Co1 Cu2 Ni2 (space group I4/mmm) / DFT-r2SCAN / net magnetic moment 0.6 μB per atom
Cu2FeSnS4 (space group Fmm2), +2.25% shear strain between [010] and [100] / DFT-r2SCAN / net magnetic moment 0.0 μB per atom
Fe1 Mn6 O8 (space group C2/m) / PBE+U / net magnetic moment 1.3 μB per atom
ordered MnSe0.25Te0.75 (space group P4mm), biaxially strained by -0.5% in the (001) plane / DFT (LDA) / net magnetic moment 0.0 μB per atom